{"compound": "Pnma Ni2Si (001)/F-43m LuNiSb (110) junction", "method": "r²SCAN+rVV10", "shortest nearest-neighbor distance across the interface [Å]": 2.32, "potential step due to the interface dipole [eV]": 0.69}
{"compound": "P63/mcm Ti5Si3 (0001)/Fm-3m CeO2 (111) junction", "method": "r²SCAN+rVV10", "shortest nearest-neighbor distance across the interface [Å]": 1.82, "potential step due to the interface dipole [eV]": -1.42}
{"compound": "Fd-3m C(100) on R-3 CaSnF6(11-20)", "method": "r²SCAN+rVV10", "shortest nearest-neighbor distance across the interface [Å]": 1.40}
{"compound": "P-421c Pd4S (001)/Pnna GeAsSe (001) junction", "method": "r²SCAN+rVV10", "shortest nearest-neighbor distance across the interface [Å]": 2.35, "potential step due to the interface dipole [eV]": 0.04}
{"compound": "Fm-3m Ag(100) on P21/c TaON(11-1)", "method": "r²SCAN+rVV10", "shortest nearest-neighbor distance across the interface [Å]": 2.23, "potential step due to the interface dipole [eV]": -0.11}
{"compound": "Pmmn Ag3Sn (100)/R-3m Ba3Nb2O8 (0001) junction", "method": "r²SCAN+rVV10", "shortest nearest-neighbor distance across the interface [Å]": 2.16, "potential step due to the interface dipole [eV]": 2.49}
{"compound": "Cmcm CrB(010) on C2/c MgGeO3(110)", "method": "r²SCAN+rVV10", "shortest nearest-neighbor distance across the interface [Å]": 1.72, "potential step due to the interface dipole [eV]": 0.10}
{"compound": "I4/mmm SrGa4 (112)/F-43m InAs (100) junction", "method": "r²SCAN+rVV10", "shortest nearest-neighbor distance across the interface [Å]": 2.46, "potential step due to the interface dipole [eV]": -1.44}
{"compound": "P41212 Ti5Si4(001) on P-4m2 CdZnTe2(100) [zincblende (110)]", "method": "r²SCAN+rVV10", "shortest nearest-neighbor distance across the interface [Å]": 2.36, "potential step due to the interface dipole [eV]": -0.92}
{"compound": "Pm-3m BaNbO3 (110)/P-4m2 Ga2AsP (100) [zincblende (110)] junction", "method": "r²SCAN+rVV10", "shortest nearest-neighbor distance across the interface [Å]": 1.97, "potential step due to the interface dipole [eV]": -0.96}
{"compound": "P63/mmc Ta2AlC(0001) on P21 HfZrO4(001) [ferroelectric hafnia (100)]", "method": "r²SCAN+rVV10", "shortest nearest-neighbor distance across the interface [Å]": 2.11}
{"compound": "Fm-3m YSe (100)/P4/nmm LaOBr (001) junction", "method": "r²SCAN+rVV10", "shortest nearest-neighbor distance across the interface [Å]": 2.99, "potential step due to the interface dipole [eV]": -0.44}